Formula	Symmetry	Functional	Remark	ΔH_mix from the Fm-3m end members Cd and Ag [meV atom⁻¹]
Cd7Ag	Fm-3m	SCAN	doubtful: it includes the strain energy of another functional's geometry	-12.37